Calculated properties

Ga7NP3Bi3 (#160) | PET-OMat-S (machine-learned potential) | second-order elastic constant C44 18.29 GPa | νH 0.373 | longitudinal sound speed in the polycrystalline material 3.300 km/s | polycrystalline transverse sound velocity 1.485 km/s | ΘD (elastic) 171.7 K
ordered Sc0.5In0.5N (#156) | PET-OMat-S (machine-learned potential) | second-order elastic constant C44 49.81 GPa | νH 0.325 | longitudinal sound speed in the polycrystalline material 6.202 km/s | polycrystalline transverse sound velocity 3.158 km/s | ΘD (elastic) 424.5 K
TaMo7 (#139) | PET-OMat-S (machine-learned potential) | second-order elastic constant C44 88.53 GPa | νH 0.311 | longitudinal sound speed in the polycrystalline material 5.882 km/s | polycrystalline transverse sound velocity 3.080 km/s | ΘD (elastic) 406.6 K
ordered InSb0.5P0.5 (#115) | DFT-LDA | second-order elastic constant C44 32.13 GPa | νH 0.304 | Vickers hardness (empirical model) 3.821 GPa | longitudinal sound speed in the polycrystalline material 4.053 km/s | polycrystalline transverse sound velocity 2.151 km/s | ΘD (elastic) 232.9 K